At the r²SCAN level, Cs2PoSeS (space group Imm2) shows a net moment of 0.00 μB/atom.
According to r²SCAN, CaPa2N4 (space group P2/m) has a net moment of 0.00 μB/atom.
According to r²SCAN, RhSn2 (space group Fm-3m) has a net moment of 0.00 μB/atom.
According to r2SCAN+rVV10, Al2O2Se (space group Cmc2_1) has a net moment of 0.00 μB/atom.
At the GGA-PBEsol level, Y3AsS2 (space group P-3m1) shows a net moment of 0.00 μB/atom.
According to r²SCAN, BeTiO3 (space group Amm2) has a net moment of 0.00 μB/atom.
At the r2SCAN+rVV10 level, D022 TaPt3 (space group I4/mmm) shows a net moment of 0.00 μB/atom.
At the r²SCAN level, Mg2Pd2In (space group P4/mbm) shows a net moment of 0.00 μB/atom.
According to r²SCAN, LiAgB2 (space group P3m1) has a net moment of 0.00 μB/atom.
According to r²SCAN, Re3B4C (space group P6_3/mmc) has a net moment of 0.00 μB/atom.
According to GGA-PBE, LaN3 (space group Fmmm) has a net moment of 0.00 μB/atom.
At the r²SCAN level, Yb2Sn (space group P6_3/mmc) shows a net moment of 0.00 μB/atom.
At the HSE level, In3P4H3 (space group P6_3mc) shows a net moment of 0.00 μB/atom.
According to r2SCAN+U, NaFeF3 (space group Cc) has a net moment of 0.00 μB/atom.
According to r²SCAN, LuScW2N6 (space group Pc) has a net moment of 0.00 μB/atom.
According to r2SCAN+rVV10, Li3LaS2I2 (space group R-3m) has a net moment of 0.00 μB/atom.
At the r2SCAN+rVV10 level, Cs2Se2 (space group Immm) shows a net moment of 0.00 μB/atom.
At the r2SCAN+rVV10 level, Pd2ICl3 (space group P1) shows a net moment of 0.00 μB/atom.
According to r2SCAN+rVV10, SrHBr (space group P4/nmm) has a net moment of 0.00 μB/atom.
At the r²SCAN level, AgGaSnSe4 (space group I-4) shows a net moment of 0.00 μB/atom.
At the r2SCAN+rVV10 level, Sr2OsH6 (space group Fm-3m) shows a net moment of 0.00 μB/atom.
According to GGA-PBEsol, Pt3C2O2 (space group P-31m) has a net moment of 0.00 μB/atom.
According to r²SCAN, La3Pd4 (space group R-3) has a net moment of 0.00 μB/atom.
According to r²SCAN, potarite (PdHg) has a net moment of 0.00 μB/atom.
At the r²SCAN level, CsBaLuF6 (space group R3) shows a net moment of 0.00 μB/atom.
At the r²SCAN level, LiCePd6 (space group Fm-3m) shows a net moment of 0.00 μB/atom.
According to vdW-DF-cx, MoIrGa (space group F-43m) has a net moment of 0.00 μB/atom.
According to r²SCAN, SrCuScS3 (space group Cmcm) has a net moment of 0.00 μB/atom.
At the r2SCANh level, LiNbO3-type ZnTiO3 shows a net moment of 0.00 μB/atom.
At the r²SCAN level, orthorhombic PtSi (space group Pnma) shows a net moment of 0.00 μB/atom.
At the r2SCAN+rVV10 level, Rb2BeSe2 (space group Ibam) shows a net moment of 0.00 μB/atom.
According to GGA-PBEsol, Th2IrN2 (space group I4/mmm) has a net moment of 0.00 μB/atom.